Calculated properties

According to HSE06 on r2SCAN+rVV10 geometries, Zn/Mo co-substituted wurtzite GaN with cation-site fractions of 37.5% Zn and 12.5% Mo (zero stress, single Ga24Zn18Mo6N48 SQS, homogeneous polarization switching via the nonpolar h-BN-like phase) (remark: a structure wasn't relaxed in its final electronic state; a structure has almost no gap, so the k-mesh may be too coarse; an electronic state is unsure) has a computed VBM–CBM gap (at the transition state) of 0.60 eV.
According to r2SCAN+rVV10, monoclinic (P21/c) Hf0.5Zr0.5O2 with Ge on 3.12% of the cation sites and Ce on 3.12% of the cation sites (stress-free, one quasi-random Hf15Zr15GeCeO64 cell) (remark: not checked against measurements) has a computed VBM–CBM gap (counting any defect levels) of 2.47 eV.
According to HSE06 on r2SCAN+rVV10 geometries, polar Pca2₁ orthorhombic Hf0.5Zr0.5O2 ((101) film biaxially strained by -2%, one Hf16Zr16O64 SQS, P reversal in 32 f.u., lowest path found, path unconstrained) has a computed VBM–CBM gap (at the transition state) of 5.82 eV.
According to HSE06 on r2SCAN+rVV10 geometries, vacancy-compensated Mg-doped Pca2₁ ZrO2, Mg on 6.25% of cation sites and vacancies on 3.12% of O sites (epitaxially strained to the (001) plane of the polar phase at 0% biaxial strain, in its own lowest-energy orientation, single Zr30Mg2O62 SQS) (remark: not checked against measurements; the best-oriented polar phase is strongly distorted) has a computed VBM–CBM gap (counting any defect levels) of 5.39 eV.
According to HSE06 on r2SCAN+rVV10 geometries, Al-Mo co-doped Pbcn Hf0.5Zr0.5O2 (12.5 cat.% Al, 6.25 cat.% Mo) (0 GPa, Hf13Zr13Al4Mo2O64 quasirandom supercell, single configuration) (remark: not checked against measurements) has a computed VBM–CBM gap (counting any defect levels) of 3.20 eV.
According to HSE06 on r2SCAN+rVV10 geometries, t-phase ZrO2 (P42/nmc) with 12.5% Y (cation-site basis) and 3.12% compensating O vacancies (O-site basis) (epitaxially strained to the (001) plane of the polar phase at 0% biaxial strain, in its own lowest-energy orientation, single Zr28Y4O62 SQS) (remark: not checked against measurements; the tetragonal cell is distorted, and is tetragonal only on average) has a computed VBM–CBM gap (counting any defect levels) of 5.51 eV.
According to HSE06 on r2SCAN+rVV10 geometries, CdCl2 on SnSe2 (antiparallel heterobilayer, AbC BaC stacking) (site letters run upward, cations lowercase and anions uppercase, layers constrained to equal in-plane lattice constants) (remark: not checked against measurements) has a computed VBM–CBM gap of 1.46 eV.
According to HSE, wurtzite AlN co-doped with 25% Mg and 25% Hf on the cation sublattice, with the dopants filling adjacent basal planes one after another (supercell of Al24Mg12Hf12N48, σ_ij = 0 for all components) (remark: this method missed its lab check) has a computed VBM–CBM gap (counting any defect levels) of 3.12 eV.
At the HSE06 on r2SCAN+rVV10 geometries level, a stack of two identically oriented GeI2 monolayers in the AbC BcA arrangement (stacking notation starts at the bottom, capitals mark anions) (remark: not checked against measurements) shows a computed VBM–CBM gap of 2.70 eV.
According to HSE, polar orthorhombic (Pca21) HfO2 with La on 12.5% of the cation sites and F on 6.25% of the anion sites (0 GPa, Hf28La4O60F4 quasirandom supercell, single configuration) (remark: not checked against measurements) has a computed VBM–CBM gap (counting any defect levels) of 5.93 eV.
According to DD-PBE0 on r2SCAN+rVV10 geometries, rutile-phase TiO2 containing 2 Zn and 4 Sb in place of Ti atoms per 12 formula units (lowest arrangement found, stress-free, space group Cmmm) (remark: not checked against measurements) has a computed VBM–CBM gap of 3.34 eV.
According to LDA, Zn/Mo co-substituted wurtzite GaN with cation-site fractions of 25% Zn and 8.33% Mo (0 GPa, Ga32Zn12Mo4N48 quasirandom supercell, single configuration) (remark: the same calculation in HSE06 missed its lab check; an electronic state is unsure; a structure has almost no gap, so the k-mesh may be too coarse) has a computed VBM–CBM gap (counting any defect levels) of 0.00 eV.
According to HSE06 on r2SCAN+rVV10 geometries, rock-salt GaN co-doped with 4.17 at.% Zn and 4.17 at.% Sn (cation basis) (0 GPa, Ga44Zn2Sn2N48 quasirandom supercell, single configuration) (remark: this method missed its lab check) has a computed VBM–CBM gap (counting any defect levels) of 1.67 eV.
At the HSE06 on r2SCAN+rVV10 geometries level, vacancy-compensated Zn-doped Pca2₁ ZrO2, Zn on 3.12% of cation sites and vacancies on 1.56% of O sites ((001) layer biaxially strained by +2%, one Zr31ZnO63 quasirandom cell, no configurational averaging) (remark: not checked against measurements) shows a computed VBM–CBM gap (counting any defect levels) of 5.00 eV.
According to HSE06 on r2SCAN+rVV10 geometries, TiO2:In,Ta (α-PbO2 type, 1 In_Ti + 1 Ta_Ti per 16 f.u.) (relaxed to zero stress, lowest-energy configuration sampled, SG P1) (remark: not checked against measurements; the α-PbO2-type cell's phonons weren't tested) has a computed VBM–CBM gap of 4.27 eV.
According to HSE06 on r2SCAN+rVV10 geometries, vacancy-compensated Sr-doped Pca2₁ Hf0.25Zr0.75O2, Sr on 3.12% of cation sites and vacancies on 1.56% of O sites (stress-free boundary conditions, one quasirandom Zr24Hf7SrO63 simulation cell, whole-cell polarization switching that swaps polar and spacer layers) has a computed VBM–CBM gap (at the transition state) of 5.31 eV.
According to r²SCAN, vacancy-compensated Ca-doped Pca2₁ Hf0.5Zr0.5O2, Ca on 6.25% of cation sites and vacancies on 3.12% of O sites (epitaxially strained to the (001) plane of the polar phase at 0% biaxial strain, in its own lowest-energy orientation, single Hf15Zr15Ca2O62 SQS) (remark: not checked against measurements) has a computed VBM–CBM gap (counting any defect levels) of 4.03 eV.
At the HSE06 on r2SCAN+rVV10 geometries level, La- and Nb-codoped o-ZrO2 (Pca2₁), La at 6.25% and Nb at 6.25% of the cation sublattice ((001) film, +2% biaxial strain, Zr28La2Nb2O64 SQS cell, homogeneous polarization switching with polar and spacer layers interchanged) shows a computed VBM–CBM gap (at the transition state) of 4.86 eV.
At the HSE06 on r2SCAN+rVV10 geometries level, Sr-site-substituted SrZrO3 in the perovskite structure (1 Mg per 8 f.u.) (stress-free, space group Pm) (remark: not checked against measurements) shows a computed VBM–CBM gap of 5.37 eV.
According to r2SCAN+rVV10, magnesium and tungsten co-doped AlN, hexagonal BN-like polymorph with planarity enforced, 12.5% and 4.17% of cation sites respectively (0 GPa, Al40Mg6W2N48 quasirandom supercell, single configuration) (remark: the same calculation in HSE06 missed its lab check) has a computed VBM–CBM gap (counting any defect levels) of 1.13 eV.
According to GGA-PBEsol, cerium-doped o-HfO2 (Pbcn), dopant content 12.5% of cation sites (epitaxially strained to the (111) plane of the polar phase at +2% biaxial strain, in its own lowest-energy orientation, single Hf28Ce4O64 SQS) (remark: not checked against measurements) has a computed VBM–CBM gap (counting any defect levels) of 2.04 eV.
At the HSE06 on r2SCAN+rVV10 geometries level, polar orthorhombic (Pca21) Hf0.25Zr0.75O2 with Sr on 6.25% of the cation sites and compensating vacancies on 3.12% of the O sites (stress-free, one quasi-random Zr23Hf7Sr2O62 cell, lowest unconstrained path found for polarization reversal in 32 formula units) shows a computed VBM–CBM gap (at the transition state) of 5.21 eV.
At the HSE06 on r2SCAN+rVV10 geometries level, the antipolar Pbca phase of ZrO2 with La substituted on 6.25% of the cation sites and 1.56% of the O sites vacant for charge compensation (epitaxially strained to the (001) plane of the polar phase at -2% biaxial strain, in its own lowest-energy orientation, single Zr30La2O63 SQS) (remark: not checked against measurements) shows a computed VBM–CBM gap (counting any defect levels) of 5.04 eV.
According to HSE06 on r2SCAN+rVV10 geometries, Ba- and Ta-codoped o-ZrO2 (Pca2₁), Ba at 3.12% and Ta at 6.25% of the cation sublattice (σ = 0, Zr29Ta2BaO64 SQS (one configuration), lowest path found for P reversal of 32 f.u., no constraint on the path) has a computed VBM–CBM gap (at the transition state) of 5.42 eV.
At the HSE06 on r2SCAN+rVV10 geometries level, polar o-phase (Pca21) Hf0.5Zr0.5O2 containing uncompensated O vacancies at a site concentration of 1.56% (film orientation (001), biaxial strain 0%, one Hf16Zr16O63 SQS, switching path: uniform, via tetragonal) shows a computed VBM–CBM gap (at the transition state) of 2.32 eV.
According to GGA-PBEsol, antipolar orthorhombic HfO2 (Pbca) with 12.5 cat.% Al, 6.25 cat.% Si and charge-compensating oxygen vacancies (3.12% of O sites) (0 GPa, Hf26Al4Si2O62 quasirandom supercell, single configuration) (remark: not checked against measurements) has a computed VBM–CBM gap (counting any defect levels) of 3.85 eV.
At the HSE level, tetragonal (P42/nmc) Hf0.5Zr0.5O2 with Al on 6.25% of the cation sites and H on 3.12% of the anion sites (stress-free, one quasi-random Hf15Zr15Al2O62H2 cell) (remark: not checked against measurements; the tetragonal cell is distorted, and is tetragonal only on average) shows a computed VBM–CBM gap (counting any defect levels) of 5.59 eV.
At the DD-PBE0 on r2SCAN+rVV10 geometries level, perovskite KTaO3 ((111) film at 0% biaxial strain, space group Pm-3m) (remark: not checked against measurements) shows a computed VBM–CBM gap of 3.76 eV.
At the LDA level, calcium and hafnium co-doped AlN, hexagonal BN-like polymorph with planarity enforced, 16.7% and 16.7% of cation sites respectively (in-plane cell vectors of the wurtzite phase's (0001) plane scaled by +2% biaxial strain, one special quasi-random Al32Ca8Hf8N48 cell) (remark: the same calculation in HSE06 missed its lab check) shows a computed VBM–CBM gap (counting any defect levels) of 0.73 eV.
At the HSE level, t-Hf0.5Zr0.5O2 (space group P42/nmc) co-doped with 6.25% Gd and 3.12% Si on cation sites plus 1.56% compensating V_O per O site (0 GPa, Zr15Hf14Gd2SiO63 quasirandom supercell, single configuration) (remark: not checked against measurements; 4f levels left out) shows a computed VBM–CBM gap (counting any defect levels) of 5.79 eV.
According to HSE06 on r2SCAN+rVV10 geometries, magnesium and hafnium co-doped GaN, hexagonal BN-like polymorph with planarity enforced, 8.33% and 8.33% of cation sites respectively (in-plane cell vectors of the wurtzite phase's (0001) plane scaled by 0% biaxial strain, one special quasi-random Ga40Mg4Hf4N48 cell) (remark: this method missed its lab check) has a computed VBM–CBM gap (counting any defect levels) of 2.85 eV.
At the HSE06 on r2SCAN+rVV10 geometries level, vacancy-compensated Sr-doped Pca2₁ HfO2, Sr on 6.25% of cation sites and vacancies on 3.12% of O sites (epitaxially strained to the (001) plane of the polar phase at 0% biaxial strain, in its own lowest-energy orientation, single Hf30Sr2O62 SQS) (remark: not checked against measurements) shows a computed VBM–CBM gap (counting any defect levels) of 5.19 eV.